* bare rutile-phase SnO2(110) slab, reaction Sn* + TaF5(g) → [1 Ta in Sn's place, with 1 F adsorbed]* + SnF4(g) at a top Sn atom (originally bonded to 5 O), 1.29 nm² supercell: rev-vdW-DF2//r2SCAN+rVV10 (remark: not checked against measurements; sensitive to the slab's thickness) reaction energy of the conversion 1.00 eV
* amorphous SiO2 with 1.4 free OH per nm², reaction Si* + WF6(g) → [1 W in Si's place, with 2 F adsorbed]* + SiF4(g) at a top Si atom (originally bonded to 4 O), 1.45 nm² supercell: HSE06-D3(BJ)//r2SCAN+rVV10 (remark: not checked against measurements; a state may be metastable; another Si also takes a fifth neighbour, which the equation doesn't show; one patch of a glass that a learned potential made; the site is in a strained three-membered ring; the surface is metastable, as it has a lower form) reaction energy of the conversion -2.30 eV
* clean Y2O3(111) surface of the bixbyite phase, reaction Y* + Al(C2H5)3(g) → [1 Al in Y's place]* + Y(C2H5)3(g) at a top Y atom (originally bonded to 5 O), 1.94 nm² supercell: r2SCAN+rVV10 (remark: not checked against measurements) reaction energy of the conversion 3.05 eV